Task: estimate the rev-vdW-DF2 result for the Ni_n cluster (n = 3) adsorbed on a 1T-phase PtSe2 monolayer (most stable configuration found, no reaction with the surface) (remark: the same calculation in r2SCAN+rVV10 missed its lab check; rests on an intact structure that is metastable against reacting with the surface).
Answer: cluster binding energy per atom vs. separated adatoms on the surface (positive = bound) 0.21 eV, E_(N−1) + E_1 − E_N (adsorbed clusters and isolated adatom) 0.52 eV and formation energy per atom relative to the bulk metal 1.71 eV

Q: What does TASK give for N_O close to the interface of the a-SiO2/a-InGaZnO4 heterostructure, model no. 2 (within non-crystalline InGaZnO4, 1.5 Å from interface no. 1) (remark: one site in one model; the defect moves or rebonds away from this site; an unsure charge correction; the same calculation in HSE06 missed its lab check)?
A: The E_t − E_v (+4/+1), a-InGaZnO4 is 1.03 eV.

Task: estimate the DFT (r2SCAN) result for an O atom (bonded to 1 Ga and 3 Zn; 2.65 Å from the defect) at interstitial H (charge -1; as H on metal; nearest metals Zn at 1.7 Å, Zn at 1.7 Å, Ga at 2.6 Å, Ga at 3.0 Å and Zn at 3.6 Å) in non-crystalline In–Ga–Zn oxide with [In]:[Ga]:[Zn] = 1:3:2 (remark: not checked against measurements; a learned potential made the glass; usually not the lowest form at this charge; without the cell's charged background, about 0.2 eV higher per unit of positive charge; with the core hole its sign may differ).
Answer: initial-state ΔBE(O 1s) vs. the O mean in the defect-free film -0.64 eV and defect-induced initial-state shift in the O 1s binding energy of the same atom -0.29 eV

Task: estimate the rev-vdW-DF2 result for Si3H8* → SiH3SiH2SiH2* + H* on CoSi2(111), Si-terminated, 0.7 iPr-DAD nm⁻² precoverage (1.49 nm² cell, iPr-dad: 1,4-diisopropyl-1,4-diazabutadiene) (remark: this method missed its lab check on clean surfaces' barriers).
Answer: E_a from the adsorbed reactant 0.52 eV and transition-state energy relative to the gas-phase reactant -0.16 eV

Task: estimate the r2SCAN on HSE06 geometries result for Mg on Si's site next to P on Si's site in 4H-SiC in P63mc (4H polytype, charge +1, spin 1, on the quasi-cubic site of Si and the quasi-cubic site of Si, about C1 symmetry, nucleus: C with 3 Si at 1.83 to 1.84 Å and 1 Mg at 2.10 Å, 3.42 Å from the atom with the most spin).
Answer: site spin magnetisation (Voronoi-cell integration) 0.193 electrons

Q: What does r2SCAN+rVV10 give for the band of the rock of CH3 bonded to Si (mixed with the antisymmetric Si-C stretch of CH3 bonded to Si; the 2nd highest in wavenumber of 3 such; 2 modes per cell) at the reacting site after the step SiMe3(NMe2) → SiMe3* + NMe2* on bare GaAs(110) (1.4 nm² cell) (remark: the product may have lower forms)?
A: The harmonic wavenumber of the lowest mode in the band is 750 cm-1 and the upper end of the band's harmonic frequency range is 756 cm-1.

Q: What does HSE06 ΔSCF on r2SCAN+rVV10 geometries give for a C atom (in C6H18N3Sn; bonded to 3 H and N; one of 6 alike) of the adsorbed product of the step Sn(NMe2)4 → Sn(NMe2)3* + NMe2* on clean (100) surface of germanium with p(2×2) ordering of buckled dimers (at a coverage of 0.78/nm²) (remark: not checked against measurements; the product may have lower forms)?
A: The C 1s core-level shift relative to C bonded to 3 H and N in gas-phase Sn(NMe2)4 is -0.16 eV.

Task: estimate the RPBE on r2SCAN geometries result for a recoiling Ga atom in GaSb in F-43m (bonded to 4 Sb, 144-atom cell at 0 K, kicked along [-1 -0.72 0.65], 11° from pointing at a bonded neighbour, on a line that passes 0.5 Å from the Sb atom 2.6 Å ahead, one trajectory after a recoil of 15.7 eV) (remark: not checked against measurements; the pseudopotentials are a few % off in the closest collision).
Answer: trajectory's peak potential energy above that of the defect-free crystal 11.13 eV

Q: What does RPBE//rev-vdW-DF2 give for Al(CH₃)Cl₂* → AlCl₂* + CH₃* on Al/Ru-terminated RuAl(110)?
A: The E_a from the adsorbed reactant is 0.36 eV and the transition-state energy relative to the gas-phase reactant is -0.71 eV.

Q: What does HSE06 on r2SCAN geometries give for an In atom (bonded to 5 O at 2.03 to 2.19 Å) in amorphous In-Ga oxide (In:Ga = 2:1) (defect-free, quenched sample 4) (remark: such values missed their lab check, which had only other elements; a learned potential made the glass; the sign means little, as η is near 1)?
A: The ¹¹⁵In quadrupolar coupling constant C_Q is -341 MHz.

Task: estimate the optB88-vdW//rev-vdW-DF2 result for Al(N(CH3)2)(CH3) adsorbed on Al-terminated D023-ZrAl3(110) (remark: the same calculation in rev-vdW-DF2 missed its lab check).
Answer: formation energy (reference phases: Al(s), CH4(g), NH3(g), H2(g)) 0.31 eV

Q: What does HISS + transition-state theory with a kT/h prefactor give for a Si dangling bond (backed by two Si and one O) near the interface of HfO2 on Si(001) (0.6 Å into the Si from interface 2, the lower (001) face of Si against HfO2, total charge 0, reaction: Si-H → bare Si + H on a nearby anion) (remark: one path at one site in one model; the same calculation in HSE06 missed its lab check)?
A: The log10 of the forward rate constant (s⁻¹) from the ZPE-corrected barrier at 125 °C is -8.5 and the log10 of the forward rate constant (s⁻¹) from the ZPE-corrected barrier at 400 °C is 0.5.